First-principles data

| compound | space group | functional | result |
|---|---|---|---|
| ThGeF8 | Cm | r²SCAN+rVV10 | calculated band gap 6.2 eV |
| HfPt6Sn | Fm-3m | DFT (PBE) | net magnetic moment 0.0 μB/atom |